When P63/mmc La(0001) on P-3m1 BaMg2As2(0001) is calculated with r2SCAN+rVV10 with HSE06 band edges (remark: this method failed a lab check: a barrier's change between two metals on one substrate), the n-type barrier height is 0.132 eV and the p-type barrier height is 1.44 eV.

We ran r2SCAN with hybrid band edges on amorphous Sc0.8Al0.2O1.5 on top of GaN (remark: a learned potential made the glass; this method failed a lab check: barrier for electrons) and found that its conduction band offset (barrier for electrons) is 1.94 eV.

We ran r2SCAN+rVV10 with HSE06 band edges on P-3m1 PtSe2(0001) on Cc Cu2GeS3(010) (remark: this method failed a lab check: a barrier's change between two metals on one substrate) and found that its n-type barrier height is 0.412 eV and its p-type barrier height is 0.818 eV.

We ran r2SCAN with HSE06 band edges on RuO2 on AlGaAs2(110) (remark: this method failed a lab check: a barrier's change between two contacts on one III–V crystal; this method failed a lab check: a barrier's change between two nitrides or other such compounds on Si or Ge) and found that its n-type barrier height is 1.27 eV and its p-type barrier height is 0.473 eV.

We ran r2SCAN+rVV10 with HSE06 band edges on P63/mmc SrCuAs(10-10) covered by P-62m Pd2Si(10-10) (remark: this method failed a lab check: a barrier's change between two metals on one substrate) and found that its n-type barrier height is 0.632 eV and its p-type barrier height is -0.108 eV.

We ran r2SCAN+rVV10 with HSE06 band edges on Pnma Tl2BeF4(001) covered by Fm-3m TiN(100) (remark: this method failed a lab check: a barrier's change between two metals on one substrate) and found that its n-type barrier height is 0.727 eV and its p-type barrier height is 4.34 eV.

We ran r2SCAN+rVV10 with HSE06 band edges on I23 Bi12SiO20(110) covered by Pm-3m PdCu3(110) (remark: this method failed a lab check: a barrier's change between two metals on one substrate) and found that its n-type barrier height is 1.08 eV and its p-type barrier height is 2.29 eV.

When P63/mmc Co(0001) on P63/m Ca5P3O12F(0001) is calculated with r2SCAN+rVV10 with HSE06 band edges (remark: this method failed a lab check: a barrier's change between two metals on one substrate), the n-type barrier height is 3.46 eV and the p-type barrier height is 4.09 eV.

When P42/mnm TiO2(110) covered by P4/mbm Ta3B2(100) is calculated with r2SCAN+rVV10 with HSE06 band edges (remark: this method failed a lab check: a barrier's change between two metals on one substrate), the n-type barrier height is 0.470 eV and the p-type barrier height is 2.90 eV.

When Pmn21 Te2SO7(010) covered by Ibam V6Si5(110) is calculated with r2SCAN+rVV10 with HSE06 band edges (remark: this method failed a lab check: a barrier's change between two metals on one substrate), the n-type barrier height is 1.26 eV and the p-type barrier height is 3.57 eV.

When C2/c GdNbO4(22-1) covered by Fm-3m Ag(111), coincidence cell 4 is calculated with r2SCAN+rVV10 with HSE06 band edges (remark: this method failed a lab check: a barrier's change between two metals on one substrate; 4f levels left out), the n-type barrier height is 1.40 eV and the p-type barrier height is 3.79 eV.

When Pnma LaInO3(100) covered by P63/mmc Hf(10-11) is calculated with r2SCAN+rVV10 with HSE06 band edges (remark: this method failed a lab check: a barrier's change between two metals on one substrate), the n-type barrier height is 0.346 eV and the p-type barrier height is 4.00 eV.

We ran r2SCAN+rVV10 with HSE06 band edges on Fddd RuGa2(111) covered by P63/mmc NiAs(10-10) (remark: this method failed a lab check: a barrier's change between two metals on one substrate) and found that its n-type barrier height is 0.900 eV and its p-type barrier height is -0.310 eV.

We ran r2SCAN+rVV10 with HSE06 band edges on Fm-3m Rh2P(110) on Pnma LaAsTe(100) (remark: this method failed a lab check: a barrier's change between two metals on one substrate) and found that its n-type barrier height is 0.240 eV and its p-type barrier height is 0.215 eV.

When Pm-3m ScPt3(110) on I-42d ZnSnP2(110) is calculated with r2SCAN+rVV10 with HSE06 band edges (remark: this method failed a lab check: a barrier's change between two metals on one substrate), the n-type barrier height is 0.958 eV and the p-type barrier height is 0.759 eV.

When NiAl(110) deposited on rock salt-structured LiF(001) is calculated with r2SCAN+rVV10 with HSE06 band edges, the n-type barrier height is 5.63 eV.

We ran r2SCAN+rVV10 with HSE06 band edges on Fm-3m K2SnCl6(111) covered by Fm-3m PtIn2(111) (remark: this method failed a lab check: a barrier's change between two metals on one substrate) and found that its n-type barrier height is 0.260 eV and its p-type barrier height is 3.44 eV.

When Pm-3m LaSn3(111) on R-3m Sr3V2O8(0001) is calculated with r2SCAN+rVV10 with HSE06 band edges (remark: this method failed a lab check: a barrier's change between two metals on one substrate), the n-type barrier height is 0.535 eV and the p-type barrier height is 4.70 eV.

When P63/mmc Tb(0001) on Imma Zn2SnO4(011) [spinel (111)], fit 2 is calculated with r2SCAN+rVV10 with HSE06 band edges (remark: this method failed a lab check: a barrier's change between two metals on one substrate; 4f levels left out), the n-type barrier height is 0.248 eV and the p-type barrier height is 2.57 eV.

When Pm-3m MgAu(110) on Fm-3m MgO(100), fit 2 is calculated with r2SCAN+rVV10 with HSE06 band edges (remark: this method failed a lab check: a barrier's change between two metals on one substrate), the n-type barrier height is 3.34 eV and the p-type barrier height is 3.35 eV.

We ran r2SCAN+rVV10 with HSE06 band edges on R3m NiS(02-21) on Pm-3m Ca3SnO(110) (remark: this method failed a lab check: a barrier's change between two metals on one substrate) and found that its n-type barrier height is 0.753 eV and its p-type barrier height is -0.512 eV.

When the Ti(10-11)/single-layer ZrSe3 contact is calculated with r2SCAN+rVV10 with HSE06 band edges (remark: the sheet didn't stay whole; this method failed a lab check: a barrier's change between two contacts, against spectra), the n-type barrier height is 0.109 eV and the p-type barrier height is 1.12 eV.

We ran r2SCAN+rVV10 with HSE06 band edges on the TiS2/single-layer HfSe2 contact (remark: this method failed a lab check: a barrier's change between two contacts, against spectra) and found that its n-type barrier height is 1.04 eV and its p-type barrier height is 0.0951 eV.

When Pmn21 Cu2CdSiSe4(010) covered by P63/mmc Hf(10-10), coincidence cell 4 is calculated with r2SCAN+rVV10 with HSE06 band edges (remark: this method failed a lab check: a barrier's change between two metals on one substrate), the n-type barrier height is 0.471 eV and the p-type barrier height is 1.10 eV.